Calculated properties

Task: estimate the r²SCAN result for Ca2BiNbO6 (C2/m) (-3% uniaxial strain along [010]) (remark: doubtful).
Answer: mean electron effective mass 0.53 m_e

Q: What does SevenNet-l3i5 (machine-learned potential) give for Zr3Fe2Co (P4/mmm)?
A: The bulk modulus is 150 GPa.

Q: What does GGA-PBEsol give for NiIr7 (No. 225) (under uniaxial strain of +1.5% in the [110] direction)?
A: The net magnetic moment is 0.25 μB/atom.

Q: What does GGA-PBEsol give for NbTaN (No. 8) ((001) biaxial strain, ε = +1.5%)?
A: The density of states within about 0.2 eV of the Fermi level is 0.370 states/eV per atom and the mean in-plane stress, positive in tension is 6.823 GPa.

Task: estimate the PET-MAD-S 1.6 (machine-learned potential) result for ReTiSe4 (Cmmm).
Answer: lowest optical phonon at the zone centre (negative if imaginary) -35.82 cm⁻¹

Task: estimate the r²SCAN result for SnFeMg (No. 129) (magnetic configuration: parallel).
Answer: net magnetic moment 0.82 μB/atom

Task: estimate the r2SCAN+rVV10 result for Mn2SSe2 (No. 166).
Answer: density of states within about 0.2 eV of the Fermi level 0.306 states/eV per atom, spin polarisation near the Fermi level 78.80 % and largest spin moment on one atom 3.941 μB

Q: What does GGA-PBEsol give for ordered Y2Hf1.5Zr1.5O9 (No. 8)?
A: The theoretical smallest direct gap is 2.858 eV.

Q: What does r2SCAN+rVV10 give for Mo2ZrO8 (No. 164) (external pressure of 1.5 GPa)?
A: The hole mass (harmonic mean over directions) is 2.332 m_e.

Q: What does HSE12s give for TiCrMo2N4 (No. 164)?
A: The theoretical band gap is 0.00 eV.

Q: What does DFT-LDA give for Kr (No. 194) (under uniaxial strain of +1% in the [1-100] direction)?
A: The lowest optical phonon at the zone centre (negative if imaginary) is 29.91 cm⁻¹.

Task: estimate the GGA-PBEsol result for SnZrSe2S2 (No. 81) (external pressure of 1.5 GPa).
Answer: mean electron effective mass 0.58 m_e

Task: estimate the GGA-PBEsol result for MgSr3O4 (No. 221).
Answer: volume 15.5 Å³/atom

Q: What does r²SCAN give for Zn2AgMgTe4 (No. 40)?
A: The density of states within about 0.4 eV of the Fermi level is 0.393 states/eV per atom, the shear modulus (Hill average) is 12.29 GPa, the Young's modulus (Hill average) is 33.78 GPa, the Poisson's ratio (Hill average) is 0.374, the longitudinal speed of sound in a polycrystal is 3.404 km/s and the transverse speed of sound in a polycrystal is 1.528 km/s.

Q: What does GGA-PBEsol give for Sr3As2 (Fdd2)?
A: The energy relative to the P-3m1 structure is 83.58 meV/atom.

Q: What does WC give for B2PAs (R3m) (-2.4% biaxial strain in the (10-10) plane)?
A: The mean electron effective mass is 0.31 m_e.

Task: estimate the MS2 result for Co4TaCa2Si3 (No. 115).
Answer: density of states within about 0.2 eV of the Fermi level 0.665 states/eV per atom

Q: What does r²SCAN give for Ag2Pt4MoTi (No. 115)?
A: The volume is 15.8 Å³/atom.

Task: estimate the GGA-PBEsol result for TaLuSe4 (No. 13).
Answer: mean electron effective mass 1.29 m_e

Q: What does PET-OMat-S (machine-learned potential) give for Co5W (No. 38)?
A: The formation energy is 0.07 eV/atom.

Q: What does HSE06+D3 give for ordered InTe0.25Se0.25S0.5 (No. 1)?
A: The theoretical smallest direct gap is 1.464 eV.

Task: estimate the r2SCAN-L result for AlRu4 (No. 87).
Answer: density of states within about 0.2 eV of the Fermi level 1.230 states/eV per atom

Task: estimate the GGA-PBEsol result for Hg3Mg3Se2Te4 (No. 156).
Answer: volume 31.6 Å³/atom

Q: What does GGA-PBEsol give for In4NPAs2 (No. 156)?
A: The density of states within about 0.2 eV of the Fermi level is 0.107 states/eV per atom.